Computed values

- pristine W(110), reaction HfCp(OMe)3 → Hf(C5H5)(OMe)2* + OMe* (HfCp(OMe)3 = (cyclopentadienyl)trimethoxohafnium) at a full inhibitor layer of acetic acid (bound by AcOH → C2H3O2* + ½ H2; 7.4 per nm²), 10 Pa gas pressure, 1.48 nm² cell: transition-state theory on rev-vdW-DF2//r²SCAN+rVV10 (remark: not checked against measurements; from a constrained structure, not a true saddle; with estimated vibrations) log10 k_fwd (k_fwd in s⁻¹, adsorbed reactant) at 250 °C -61.0
- pristine Mo(110), reaction MoOCl4 → MoCl4* + O* at a full inhibitor layer of butylphosphonic acid (bound by BuPO3H2 → PC4H10O3* + ½ H2; 5.9 per nm²), 10 Pa gas pressure, 1.54 nm² cell: transition-state theory on rev-vdW-DF2//r²SCAN+rVV10 (remark: not checked against measurements; each molecule is taken to wait as the bound ion; from a constrained structure, not a true saddle; its electronic state is in doubt; other bonds change too; the adsorbed precursor is ionized, so this holds only at about one per cell; the inhibitors move aside, over an unknown barrier; the top may be a constrained point on the way into the layer; with estimated vibrations) log10 k_fwd (k_fwd in s⁻¹, adsorbed reactant) at 400 °C -52.3
- amorphous Si3N4 with 4.3 NH2 and 4.3 NH per nm², reaction Mo(CO)6 → Mo(CO)5* + CO at a full inhibitor layer of benzotriazole (bound by benzotriazole + NH2* → C6H4N3* + NH3; 3.4 per nm²), 1.16 nm² cell, gas at 10 Pa: transition-state theory on ωB97M-V//r²SCAN+rVV10 (remark: not checked against measurements; a higher saddle may lie on the way; from a constrained structure, not a true saddle; its edge-sharing tetrahedra may be unusually reactive; one patch of a glass that a learned potential made; the constraint may raise the top; the slab has a lower form; with estimated vibrations) log10 k_fwd (k_fwd in s⁻¹, adsorbed reactant) at 250 °C -17.4
- pristine Ru(0001), reaction [C4H9S]* + Ru(C6H6)(chd) → [C4H9S]Ru(C6H6)* + chd (Ru(C6H6)(chd) = (benzene)(1,3-cyclohexadiene)ruthenium) at a full inhibitor layer of butanethiol (bound by BuSH → C4H9S* + ½ H2; 5.7 per nm²), less one molecule per cell,, 10 Pa gas pressure, 1.57 nm² cell: transition-state theory on rev-vdW-DF2//r²SCAN+rVV10 (remark: not checked against measurements; from a constrained structure, not a true saddle; with estimated vibrations) log10 k_fwd (k_fwd in s⁻¹, adsorbed reactant) at 250 °C -24.9
- model native oxide of Mo: a-MoO₃, 4.1 OH nm⁻², reaction MoO2Br2 → MoO2Br* + Br*, 10 Pa gas pressure, 1.46 nm² cell: transition-state theory on optB88-vdW//r²SCAN+rVV10 (remark: r2SCAN+rVV10 missed its lab check on sticking probabilities; from a constrained structure, not a true saddle; one patch of a glass that a learned potential made; with estimated vibrations) log10 k_fwd (k_fwd in s⁻¹, adsorbed reactant) at 250 °C 6.9
- amorphous SiO₂ film surface with an areal OH density of 4.1/nm², reaction O-[C3H9Si]* + Hf(MeCp)2Me(OMe) → O-Hf(MeCp)2(OMe)* + [C3H9Si]Me (Hf(MeCp)2Me(OMe) = methoxo(methyl)bis(methylcyclopentadienyl)hafnium) at a full inhibitor layer of (dimethylamino)trimethylsilane (bound by SiMe3(NMe2) + H* → SiC3H9* + C2H7N; 2.8 per nm²), 10 Pa gas pressure, 1.45 nm² cell: transition-state theory on optB88-vdW//r²SCAN+rVV10 (remark: not checked against measurements; from a constrained structure, not a true saddle; one patch of a glass that a learned potential made; the slab has a lower form; with estimated vibrations) log10 k_fwd (k_fwd in s⁻¹, adsorbed reactant) at 250 °C -25.2
- amorphous Al₂O₃ film surface with an areal OH density of 7.2/nm², reaction WOCl4 → WOCl3* + Cl* (with one of the surface's O pulled off it and onto the W in the product's settled form), 10 Pa gas pressure, 1.11 nm² cell: transition-state theory on optB88-vdW//r²SCAN+rVV10 (remark: r2SCAN+rVV10 missed its lab check on sticking probabilities; a higher saddle may lie on the way; includes a surface proton's move; one patch of a glass that a learned potential made; other bonds change too; the slab has a lower form; with estimated vibrations) log10 k_fwd (k_fwd in s⁻¹, adsorbed reactant) at 250 °C 6.0
- amorphous HfO₂ film surface with an areal OH density of 6.7/nm², reaction O-H* + HfCp(NMe2)3 → O-Hf(NMe2)3* + CpH (HfCp(NMe2)3 = (cyclopentadienyl)tris(dimethylamido)hafnium), 10 Pa gas pressure, 1.19 nm² cell: transition-state theory on HSE06-D3(BJ)//r²SCAN+rVV10 (remark: r2SCAN+rVV10 missed its lab check on sticking probabilities; a higher saddle may lie on the way; crowded by its periodic images; includes a rearrangement of the surface; one patch of a glass that a learned potential made; other bonds change too; with estimated vibrations) log10 k_fwd (k_fwd in s⁻¹, adsorbed reactant) at 250 °C 1.7
- clean TiN(100) surface, reaction MoO2Cl2 → MoO2Cl* + Cl* at a full inhibitor layer of CF3COOH (bound by CF3COOH → C2O2F3* + ½ H2; 5.6 per nm²), 10 Pa gas pressure, 1.78 nm² cell: transition-state theory on optB88-vdW//r²SCAN+rVV10 (remark: not checked against measurements; a higher saddle may lie on the way; its electronic state is in doubt; with estimated vibrations) log10 k_fwd (k_fwd in s⁻¹, adsorbed reactant) at 400 °C -12.4
- hydroxylated m-ZrO₂(1̄11), bridging OH coverage 4.5 nm⁻², reaction O-[C4H12NSi]* + MoO2Cl2 → O-MoOCl2(O[C4H12NSi])* at a full inhibitor layer of bis(dimethylamino)dimethylsilane (bound by SiMe2(NMe2)2 + H* → SiC4H12N* + C2H7N; 2.3 per nm²), 10 Pa gas pressure, 1.33 nm² cell: transition-state theory on rev-vdW-DF2//r²SCAN+rVV10 (remark: not checked against measurements; from a constrained structure, not a true saddle; the reference layer relaxed to a lower form; the top may be a constrained point on the way into the layer; with estimated vibrations) log10 k_fwd (k_fwd in s⁻¹, adsorbed reactant) at 400 °C -3.0
- wurtzite CoO(0001) with 5.7 bridging OH per nm² (a model of native cobalt oxide), reaction O-H* + Ru(EtCp)2 → O-Ru(EtCp)* + EtCpH (Ru(EtCp)2 = bis(ethylcyclopentadienyl)ruthenium) at a full inhibitor layer of acetylacetone (enol) (bound by Hacac + OH* → C5H7O2* + H2O; 2.8 per nm²), 10 Pa gas pressure, 1.40 nm² cell: transition-state theory on HSE06-D3(BJ)//r²SCAN+rVV10 (remark: not checked against measurements; a higher saddle may lie on the way; an unconfirmed saddle; other bonds change too; with estimated vibrations) log10 k_fwd (k_fwd in s⁻¹, adsorbed reactant) at 250 °C -30.4
- amorphous TiO₂ film surface with an areal OH density of 4.1/nm², reaction O-[C6H11]* + MoO2Cl2 → O-MoOCl2(O[C6H11])* at a full inhibitor layer of 3-hexyne (bound by hexyne + H* → C6H11*; 2.7 per nm²), less one molecule per cell,, 10 Pa gas pressure, 1.46 nm² cell: transition-state theory on HSE06-D3(BJ)//r²SCAN+rVV10 (remark: not checked against measurements; one patch of a glass that a learned potential made; with estimated vibrations) log10 k_fwd (k_fwd in s⁻¹, adsorbed reactant) at 400 °C 1.3